{"compound": "Ti2AlN MAX phase", "system": "selenium-for-nitrogen substitution (Se(N)), site fraction 1/8", "method": "r2SCAN", "density of states within about 0.4 eV of the Fermi level [states/eV per atom]": 0.448}
{"compound": "Sn2OF5", "space_group": "No. 12", "system": "chlorine-for-oxygen substitution (Cl(O)), site fraction 1/4", "method": "PBEsol", "substitution energy [eV]": 3.2}
{"compound": "Ti5Co2", "space_group": "No. 2", "method": "MS-B86bl", "density of states within about 0.4 eV of the Fermi level [states/eV per atom]": 0.943}
{"compound": "Al2SbBi(110)", "space_group": "No. 122", "system": "17.7 Å thick", "method": "sX-LDA", "computed smallest direct gap [eV]": 1.110}
{"compound": "Hf4InGaC2", "space_group": "No. 12", "method": "r2SCAN", "mean distance from Ga to its 12 nearest neighbours [Å]": 3.160, "mean distance from In to its 12 nearest neighbours [Å]": 3.171}
{"compound": "Heusler Co2FeSi", "system": "antimony-for-cobalt substitution (Sb(Co)), site fraction 1/16", "method": "PBEsol+DMFT", "largest lasting moment of a d shell in the paramagnet [μB]": 2.500, "largest instantaneous moment of a d shell [μB]": 2.709}
{"compound": "NbS2F2", "space_group": "No. 2", "system": "two-dimensional crystal, 1-layer slab", "method": "PET-MAD-S 1.6+D3(BJ) (machine-learned potential)", "cleavage energy [J/m²]": 0.3}
{"compound": "BaPdP", "space_group": "I41md", "system": "(110) surface, 12.4 Å film", "method": "SCAN+rVV10", "remark": "doubtful: it includes the strain energy of another functional's geometry", "surface energy [J/m²]": 0.8}
{"compound": "Ca4MgTe5", "space_group": "No. 71", "method": "r2SCAN", "remark": "doubtful", "mean electron effective mass [electron masses]": 0.37}
{"compound": "RbInBr2", "space_group": "C2/c", "method": "LAK", "hole mass (harmonic mean over directions) [m_e]": 0.627}
{"compound": "Mn3Ga2Al(100)", "space_group": "No. 65", "system": "5.7 Å thick", "method": "PBEsol", "work function [eV]": 4.6}
{"compound": "Ti4CuGa5", "space_group": "No. 83", "method": "PET-OMAD-S (machine-learned potential)", "volume [Å³ per atom]": 15}